Relaxed structures from a DFT study of Cd on Si's site at the perfect 60° dislocation in Si (Fd-3m)

They can include metastable forms and reference structures, such as a clean host or a free molecule. Learned potentials proposed many of the starting structures, and made any amorphous part.

The defect in the dipole's cell (CdSi575), relaxed in r2SCAN:
576
Lattice="18.2425 -18.9558 -1.0481 21.6862 18.9558 0.6063 0 0 15.3992" pbc="T T T"
Si 17.629 -2.764 -0.052
Si 23.814 -0.419 -0.131
Si 25.972 0.356 -0.072
Si 25.91 2.729 -0.077
Si 19.808 -16.199 -0.002
Si 15.436 -15.432 0.043
Si 22.098 -15.402 0.016
Si 15.478 -3.601 0.008
Si 22.108 -3.566 -0.017
Si 24.319 -2.755 0.013
Si 15.614 -13.083 0.115
Si 22.266 -13.034 0.067
Si 17.824 -12.252 0.076
Si 24.543 -12.274 0.113
Si 17.879 -9.893 0.098
Si 24.59 -9.88 0.113
Si 20.092 -9.089 0.079
Si 13.489 -6.843 0.136
Si 20.044 -6.726 0.053
Si 26.841 -6.658 0.137
Si 15.633 -5.958 0.084
Si 22.257 -5.933 0.058
Si 11.299 -3.174 0.138
Si 13.513 -9.167 0.161
Si 26.849 -9.082 0.178
Si 29.096 -5.771 0.204
Si 29.094 -3.322 0.17
Si 11.307 -9.905 0.318
Si 10.895 -0.926 0.33
Si 31.529 -2.633 0.356
Si 9.126 -6.14 0.468
Si 38.782 -0.424 0.501
Si 32.194 -0.315 0.453
Si 34.472 0.402 0.51
Si 6.91 -6.781 0.588
Si 9.143 -3.855 0.579
Si 4.989 -2.74 0.747
Si 34.889 2.742 0.693
Si 30.456 3.822 0.745
Si 32.961 6.735 0.847
Si 30.726 6.104 0.946
Si 5.433 -0.406 0.961
Si 7.709 0.313 1.035
Si 1.134 0.414 0.964
Si 8.402 2.621 1.132
Si 28.599 9.868 1.112
Si 28.996 0.853 1.218
Si 28.231 3.022 1.239
Si 10.849 3.289 1.349
Si 10.845 5.742 1.305
Si 26.468 6.757 1.275
Si 13.091 9.057 1.327
Si 26.414 9.092 1.271
Si 24.302 13.075 1.341
Si 24.313 5.925 1.417
Si 13.1 6.631 1.373
Si 19.9 6.708 1.45
Si 19.843 9.072 1.41
Si 15.346 9.861 1.384
Si 22.053 9.877 1.382
Si 22.098 12.238 1.394
Si 15.39 12.257 1.376
Si 17.664 13.02 1.414
Si 24.456 15.426 1.41
Si 15.641 2.725 1.512
Si 17.854 3.545 1.538
Si 17.689 5.91 1.451
Si 17.827 15.389 1.457
Si 20.113 16.188 1.469
Si 22.335 2.731 1.583
Si 24.487 3.574 1.59
Si 13.981 -0.457 1.681
Si 16.122 0.386 1.678
Si 20.536 -0.421 1.757
Si 27.175 -0.389 1.849
Si 22.713 0.388 1.782
Si 16.489 -16.236 1.942
Si 18.733 -15.398 1.929
Si 18.756 -3.573 1.889
Si 14.378 -2.809 1.927
Si 20.941 -2.769 1.886
Si 18.914 -13.04 1.989
Si 14.548 -12.264 2.044
Si 21.156 -12.241 1.99
Si 21.21 -9.875 2.004
Si 16.782 -9.102 2.027
Si 23.449 -9.091 2.028
Si 16.732 -6.748 2.009
Si 23.412 -6.714 1.996
Si 18.917 -5.934 1.97
Si 25.646 -5.906 2.04
Si 12.364 -3.906 2.042
Si 25.537 -3.527 1.972
Si 14.595 -9.927 2.08
Si 27.975 -9.927 2.122
Si 12.431 -6.189 2.113
Si 27.787 -2.675 2.053
Si 30.23 -6.629 2.153
Si 10.225 -9.165 2.286
Si 32.519 -5.884 2.251
Si 32.637 -3.496 2.283
Si 34.983 -2.763 2.342
Si 31.128 0.718 2.276
Si 10.225 -6.864 2.353
Si 35.483 -0.429 2.424
Si 37.754 0.38 2.443
Si 5.864 -5.958 2.537
Si 8.125 -2.948 2.54
Si 5.937 -3.632 2.639
Si 31.57 2.989 2.628
Si 33.825 3.632 2.593
Si 34.021 5.95 2.742
Si 10.848 -0.894 2.776
Si 2.184 -0.394 2.888
Si 4.473 0.409 2.929
Si 29.694 6.828 2.945
Si 8.568 -0.667 2.956
Si 4.95 2.745 2.986
Si 29.686 9.132 3.014
Si 7.3 3.465 3.059
Si 7.419 5.855 3.095
Si 27.535 6.042 3.223
Si 9.711 6.594 3.206
Si 11.965 9.894 3.235
Si 25.321 9.919 3.192
Si 25.349 12.252 3.24
Si 12.16 2.625 3.331
Si 14.294 5.874 3.32
Si 23.202 6.724 3.338
Si 16.487 9.069 3.319
Si 23.145 9.079 3.299
Si 18.725 9.857 3.334
Si 18.774 12.226 3.336
Si 21.014 13.028 3.329
Si 14.41 3.492 3.401
Si 27.58 3.719 3.367
Si 21.019 5.913 3.382
Si 16.53 6.689 3.361
Si 21.188 15.389 3.382
Si 23.431 16.224 3.363
Si 12.694 0.305 3.508
Si 19.011 2.746 3.49
Si 21.197 3.555 3.486
Si 17.226 -0.425 3.648
Si 25.514 2.782 3.556
Si 23.918 -0.407 3.729
Si 19.39 0.397 3.653
Si 19.813 -16.194 3.837
Si 22.106 -3.564 3.833
Si 17.637 -2.769 3.805
Si 26.082 0.466 3.752
Si 15.404 -15.431 3.855
Si 22.097 -15.393 3.859
Si 15.606 -13.079 3.947
Si 22.264 -13.029 3.913
Si 17.821 -12.255 3.92
Si 17.877 -9.894 3.945
Si 20.091 -9.091 3.927
Si 20.044 -6.726 3.9
Si 15.637 -5.957 3.939
Si 22.258 -5.932 3.907
Si 15.489 -3.602 3.853
Si 11.222 -2.997 3.852
Si 24.321 -2.755 3.865
Si 24.541 -12.27 3.96
Si 24.589 -9.879 3.962
Si 13.535 -9.181 4.041
Si 26.847 -9.085 4.027
Si 13.508 -6.87 4.041
Si 26.837 -6.662 3.987
Si 29.084 -3.34 4.019
Si 29.092 -5.782 4.055
Si 11.328 -9.902 4.179
Si 31.501 -2.642 4.189
Si 32.041 -0.3 4.205
Si 9.135 -6.094 4.307
Si 34.381 0.41 4.309
Si 6.92 -6.751 4.431
Si 9.136 -3.796 4.404
Si 38.798 -0.432 4.352
Si 34.837 2.748 4.487
Si 5.014 -2.743 4.612
Si 30.762 3.794 4.712
Si 32.998 6.745 4.713
Si 1.125 0.422 4.804
Si 30.783 6.091 4.832
Si 5.531 -0.418 4.851
Si 7.878 0.292 4.973
Si 8.435 2.627 4.995
Si 28.594 9.897 4.964
Si 26.416 6.866 5.113
Si 26.388 9.175 5.11
Si 10.867 3.297 5.21
Si 10.853 5.746 5.161
Si 13.106 6.631 5.227
Si 13.094 9.056 5.18
Si 15.35 9.855 5.237
Si 22.055 9.877 5.232
Si 15.394 12.248 5.23
Si 22.1 12.238 5.245
Si 24.311 13.061 5.193
Si 28.699 2.964 5.287
Si 17.684 5.907 5.303
Si 24.294 5.943 5.27
Si 19.897 6.704 5.304
Si 19.843 9.07 5.261
Si 17.667 13.012 5.265
Si 17.833 15.378 5.306
Si 24.472 15.418 5.269
Si 20.115 16.182 5.316
Si 15.627 2.725 5.363
Si 22.287 2.746 5.444
Si 17.844 3.54 5.396
Si 24.421 3.589 5.447
Si 13.849 -0.5 5.504
Si 16.017 0.377 5.515
Si 20.553 -0.419 5.589
Si 22.716 0.404 5.596
Si 18.761 -3.574 5.743
Si 20.944 -2.766 5.737
Si 27.238 -0.332 5.731
Si 16.485 -16.23 5.758
Si 18.732 -15.401 5.763
Si 18.912 -13.041 5.835
Si 21.155 -12.242 5.84
Si 23.413 -6.711 5.847
Si 18.927 -5.932 5.822
Si 12.293 -3.732 5.807
Si 25.54 -3.517 5.822
Si 14.381 -2.809 5.766
Si 14.584 -12.273 5.902
Si 14.623 -9.947 5.941
Si 21.21 -9.875 5.854
Si 16.795 -9.095 5.879
Si 23.45 -9.09 5.878
Si 16.743 -6.741 5.86
Si 12.386 -6.058 5.931
Si 25.649 -5.899 5.892
Si 27.787 -2.65 5.891
Si 27.975 -9.922 5.973
Si 30.232 -6.625 6.004
Si 10.237 -9.138 6.127
Si 32.519 -5.873 6.094
Si 32.638 -3.481 6.121
Si 10.22 -6.836 6.194
Si 34.983 -2.757 6.18
Si 35.454 -0.419 6.226
Si 31.359 0.654 6.221
Si 37.741 0.385 6.267
Si 5.881 -5.949 6.394
Si 8.189 -2.945 6.413
Si 29.082 0.888 6.416
Si 5.983 -3.619 6.503
Si 33.986 3.627 6.492
Si 31.799 2.944 6.566
Si 34.064 5.953 6.602
Si 2.159 -0.388 6.717
Si 4.431 0.422 6.739
Si 4.941 2.752 6.828
Si 29.703 6.863 6.787
Si 8.771 -0.72 6.913
Si 7.295 3.48 6.9
Si 7.416 5.866 6.941
Si 29.697 9.161 6.856
Si 27.5 6.188 7.034
Si 27.561 3.906 7.075
Si 9.709 6.601 7.055
Si 11.966 9.898 7.086
Si 25.324 9.922 7.07
Si 25.361 12.258 7.103
Si 12.169 2.597 7.195
Si 14.296 5.868 7.176
Si 21.022 5.915 7.239
Si 16.532 6.684 7.218
Si 23.202 6.737 7.197
Si 16.488 9.065 7.173
Si 23.144 9.09 7.156
Si 18.726 9.854 7.187
Si 18.773 12.223 7.189
Si 21.011 13.024 7.181
Si 21.179 15.387 7.232
Si 23.414 16.23 7.2
Si 25.569 2.796 7.346
Si 14.418 3.485 7.264
Si 12.762 0.282 7.434
Si 19.005 2.747 7.353
Si 21.184 3.555 7.359
Si 17.228 -0.418 7.465
Si 19.404 0.399 7.484
Si 17.631 -2.76 7.649
Si 23.831 -0.402 7.561
Si 25.971 0.442 7.568
Si 19.795 -16.197 7.691
Si 15.499 -15.432 7.723
Si 22.089 -15.401 7.712
Si 15.48 -3.594 7.709
Si 22.109 -3.561 7.683
Si 24.318 -2.741 7.711
Si 15.631 -13.079 7.812
Si 22.263 -13.033 7.765
Si 24.541 -12.273 7.813
Si 17.836 -12.248 7.774
Si 17.886 -9.889 7.797
Si 24.59 -9.878 7.814
Si 20.097 -9.085 7.779
Si 13.5 -6.826 7.836
Si 20.048 -6.722 7.754
Si 26.843 -6.653 7.837
Si 15.642 -5.946 7.783
Si 22.26 -5.927 7.759
Si 11.301 -3.17 7.839
Si 13.539 -9.144 7.86
Si 26.848 -9.079 7.878
Si 29.097 -5.762 7.903
Si 29.099 -3.307 7.864
Si 11.34 -9.872 8.022
Si 31.54 -2.633 8.048
Si 10.896 -0.922 8.03
Si 32.227 -0.323 8.138
Si 9.129 -6.134 8.17
Si 38.779 -0.42 8.2
Si 34.504 0.392 8.196
Si 6.913 -6.771 8.289
Si 9.146 -3.849 8.28
Si 4.987 -2.736 8.443
Si 34.983 2.724 8.358
Si 30.805 3.859 8.529
Si 33.026 6.779 8.551
Si 5.43 -0.402 8.66
Si 7.708 0.314 8.734
Si 1.131 0.414 8.662
Si 30.812 6.143 8.665
Si 8.399 2.622 8.832
Si 28.596 9.88 8.82
Si 29.053 0.95 8.861
Si 28.645 3.206 8.968
Si 10.849 3.29 9.05
Si 10.846 5.742 9.006
Si 26.439 6.835 9.014
Si 13.092 9.056 9.029
Si 26.397 9.153 8.988
Si 24.297 13.086 9.032
Si 24.305 5.944 9.123
Si 13.102 6.63 9.075
Si 19.845 9.071 9.116
Si 15.348 9.861 9.085
Si 22.055 9.875 9.091
Si 22.098 12.238 9.097
Si 15.391 12.257 9.078
Si 17.665 13.022 9.114
Si 24.452 15.434 9.105
Si 15.656 2.729 9.23
Si 17.696 5.911 9.159
Si 19.908 6.706 9.162
Si 17.826 15.392 9.157
Si 20.112 16.191 9.168
Si 22.337 2.751 9.297
Si 17.874 3.548 9.27
Si 24.481 3.597 9.274
Si 13.985 -0.452 9.383
Si 16.127 0.39 9.383
Si 20.552 -0.41 9.456
Si 27.213 -0.275 9.509
Si 22.73 0.407 9.478
Si 18.737 -15.398 9.636
Si 18.762 -3.564 9.59
Si 14.382 -2.803 9.629
Si 20.947 -2.759 9.586
Si 16.496 -16.235 9.654
Si 18.917 -13.038 9.692
Si 14.579 -12.25 9.747
Si 21.158 -12.237 9.692
Si 21.214 -9.869 9.705
Si 16.796 -9.091 9.728
Si 23.455 -9.08 9.728
Si 16.74 -6.739 9.709
Si 23.421 -6.699 9.695
Si 18.924 -5.925 9.671
Si 25.657 -5.882 9.738
Si 12.368 -3.898 9.744
Si 25.553 -3.493 9.665
Si 27.795 -2.599 9.728
Si 14.614 -9.916 9.781
Si 27.975 -9.925 9.821
Si 12.438 -6.18 9.814
Si 30.229 -6.623 9.851
Si 31.178 0.743 9.949
Si 10.239 -9.15 9.984
Si 32.518 -5.879 9.951
Si 32.634 -3.49 9.984
Si 34.981 -2.759 10.043
Si 10.233 -6.851 10.055
Si 35.482 -0.426 10.131
Si 37.753 0.383 10.147
Si 5.864 -5.944 10.234
Si 8.127 -2.942 10.239
Si 5.938 -3.621 10.336
Si 31.862 2.962 10.342
Si 34.041 3.629 10.292
Si 34.065 5.955 10.442
Si 10.849 -0.887 10.475
Si 2.178 -0.392 10.589
Si 4.469 0.41 10.629
Si 29.722 6.851 10.639
Si 8.569 -0.662 10.655
Si 4.94 2.746 10.686
Si 29.701 9.151 10.714
Si 7.293 3.465 10.758
Si 7.416 5.856 10.794
Si 27.552 6.101 10.924
Si 9.709 6.595 10.905
Si 11.964 9.899 10.934
Si 25.305 9.97 10.898
Si 25.34 12.289 10.94
Si 12.16 2.627 11.033
Si 27.675 3.776 11.012
Si 14.297 5.875 11.023
Si 16.488 9.072 11.022
Si 23.151 9.08 11.01
Si 18.726 9.86 11.037
Si 18.774 12.23 11.038
Si 21.014 13.032 11.031
Si 14.411 3.494 11.106
Si 21.039 5.914 11.097
Si 16.532 6.691 11.065
Si 23.223 6.719 11.061
Si 21.185 15.394 11.084
Si 23.429 16.225 11.064
Si 12.695 0.309 11.209
Si 19.074 2.756 11.225
Si 25.611 2.82 11.22
Si 21.285 3.563 11.244
Si 17.239 -0.417 11.349
Si 23.956 -0.378 11.419
Si 19.407 0.403 11.355
Si 26.129 0.501 11.447
Si 19.806 -16.194 11.55
Si 22.12 -3.549 11.531
Si 17.642 -2.762 11.505
Si 15.435 -15.433 11.593
Si 22.093 -15.393 11.565
Si 22.264 -13.028 11.615
Si 17.827 -12.252 11.626
Si 17.882 -9.89 11.648
Si 20.096 -9.084 11.629
Si 20.051 -6.717 11.6
Si 15.639 -5.956 11.638
Si 22.265 -5.919 11.607
Si 15.494 -3.598 11.554
Si 11.225 -2.988 11.553
Si 24.336 -2.732 11.56
Si 15.614 -13.078 11.658
Si 24.54 -12.268 11.66
Si 24.59 -9.876 11.661
Si 13.535 -9.187 11.738
Si 26.848 -9.079 11.725
Si 13.509 -6.873 11.74
Si 26.84 -6.654 11.684
Si 29.09 -5.764 11.748
Si 29.082 -3.313 11.705
Si 11.329 -9.919 11.871
Si 31.499 -2.627 11.889
Si 32.027 -0.282 11.902
Si 9.142 -6.081 12.006
Si 34.375 0.415 12.018
Si 6.926 -6.729 12.126
Si 9.139 -3.785 12.104
Si 38.791 -0.427 12.06
Si 29.043 2.261 12.183
Si 34.883 2.742 12.242
Si 5.013 -2.741 12.313
Si 30.826 3.733 12.3
Si 32.988 6.721 12.401
Si 1.121 0.421 12.51
Si 30.772 6.046 12.517
Si 5.53 -0.416 12.551
Si 7.877 0.293 12.672
Si 8.431 2.627 12.693
Si 28.603 9.925 12.657
Si 26.443 6.944 12.809
Si 26.39 9.234 12.798
Si 10.862 3.297 12.907
Si 10.851 5.746 12.859
Si 13.104 6.634 12.925
Si 13.092 9.058 12.878
Si 15.347 9.86 12.937
Si 22.056 9.879 12.936
Si 22.1 12.241 12.947
Si 15.392 12.254 12.931
Si 24.309 13.069 12.903
Si 17.69 5.908 13.005
Si 24.36 5.945 12.988
Si 19.904 6.705 13.007
Si 19.845 9.071 12.963
Si 17.665 13.018 12.966
Si 17.829 15.385 13.01
Si 24.471 15.424 12.974
Si 20.112 16.186 13.019
Si 15.634 2.727 13.062
Si 17.855 3.541 13.097
Si 13.853 -0.497 13.203
Si 16.021 0.379 13.214
Si 22.491 2.775 13.208
Si 20.579 -0.398 13.287
Si 22.754 0.413 13.297
Si 24.71 3.604 13.251
Si 18.771 -3.564 13.442
Si 20.957 -2.752 13.435
Si 16.483 -16.231 13.499
Si 18.731 -15.401 13.485
Si 18.913 -13.042 13.542
Si 21.156 -12.242 13.543
Si 23.414 -6.709 13.545
Si 18.93 -5.926 13.521
Si 12.298 -3.726 13.506
Si 25.544 -3.516 13.518
Si 14.386 -2.804 13.465
Si 27.222 -0.344 13.452
Si 14.568 -12.279 13.605
Si 14.615 -9.952 13.643
Si 21.211 -9.874 13.555
Si 16.79 -9.096 13.58
Si 23.451 -9.089 13.578
Si 16.744 -6.74 13.559
Si 12.394 -6.049 13.629
Si 25.65 -5.898 13.59
Si 27.792 -2.653 13.594
Si 27.975 -9.921 13.67
Si 30.229 -6.618 13.698
Si 10.254 -9.121 13.816
Si 32.515 -5.867 13.795
Si 32.631 -3.471 13.824
Si 10.231 -6.823 13.891
Si 34.978 -2.752 13.886
Si 35.437 -0.412 13.941
Si 31.325 0.652 13.931
Si 37.73 0.386 13.979
Cd 28.038 3.833 13.985
Si 5.883 -5.948 14.094
Si 8.187 -2.943 14.114
Si 5.982 -3.619 14.204
Si 29.052 0.875 14.163
Si 33.912 3.626 14.208
Si 31.698 2.952 14.274
Si 34.042 5.946 14.305
Si 2.161 -0.39 14.42
Si 4.433 0.421 14.44
Si 4.944 2.751 14.529
Si 29.704 6.913 14.453
Si 29.719 9.198 14.541
Si 8.771 -0.72 14.613
Si 7.296 3.48 14.6
Si 7.416 5.866 14.64
Si 27.535 6.174 14.666
Si 9.709 6.602 14.754
Si 11.965 9.902 14.782
Si 25.331 9.921 14.777
Si 25.363 12.257 14.81
Si 12.162 2.594 14.889
Si 14.292 5.868 14.872
Si 21.035 5.914 14.937
Si 16.527 6.686 14.913
Si 23.218 6.729 14.892
Si 16.485 9.066 14.87
Si 23.151 9.085 14.854
Si 18.723 9.856 14.884
Si 18.771 12.225 14.888
Si 21.01 13.027 14.88
Si 21.179 15.388 14.932
Si 23.415 16.228 14.906
Si 19.032 2.746 15.037
Si 14.408 3.483 14.954
Si 21.225 3.553 15.042
Si 12.76 0.28 15.132
Si 17.229 -0.42 15.161
Si 19.408 0.397 15.179
